DFT results

[r2SCAN] ZnAlB₄ in Immm, orthorhombic: electron-phonon coupling strength λ = 0.390, conduction-electron mean free path at 300 K = 24.56 nm
[LDA] Bi₄SSeTe₄ in Pm, monoclinic: orientationally averaged effective hole mass (harmonic average) = 0.081 m_0
[r2SCAN] Ag₅Al in P4/mmm, tetragonal, at 3 gigapascals (remark: without LO-TO splitting): highest phonon wavenumber at q = 0 (without LO–TO splitting) = 258 1/cm
[HISS+SOC] BeZn₃Te₄ in R3m, rhombohedral: calculated electronic band gap = 2.66 eV
[PBEsol] Sr₂Hf₃S₈ in C2/m, monoclinic: Hill shear modulus = 20.07 GPa, Young's modulus E in the Hill approximation = 53.70 GPa, polycrystalline Poisson's ratio ν (Hill average) = 0.338, longitudinal wave speed c_L in a polycrystal = 4.057 km s⁻¹, S-wave velocity of the polycrystalline material = 2.006 km s⁻¹
[r2SCAN+SOC] HfV₃Si₂C₂ in P3m1, trigonal: heat of formation = -0.62 eV per atom
[HSE06] Ba₃HfZr₂O₉ in P3̄m1, trigonal, sheared by +1.12% between the [0001] and [112̄0] axes (remark: without LO-TO splitting): highest phonon wavenumber at q = 0 (without LO–TO splitting) = 796 1/cm
[PBEsol] Zn₃CdO₂SeS in P1, triclinic: B_0 = 94 GPa
[Hartree-Fock] ThTeF₂ in Pmmn, orthorhombic, -1.6% [001] uniaxial strain: calculated minimum direct band gap = 7.672 eV
[PBEsol] CdZn₃STe₃ in Amm2, orthorhombic: B_0 = 53 GPa
[PET-MAD-S 1.6+D3(BJ) (machine-learned potential)] InGaAlN₃ in P3m1, trigonal (remark: without LO-TO splitting): highest phonon wavenumber at q = 0 (without LO–TO splitting) = 773 1/cm
[PBEsol] KSnS₃ in P1̄, triclinic, biaxially strained by -1.5% in the (001) plane: calculated electronic band gap = 1.30 eV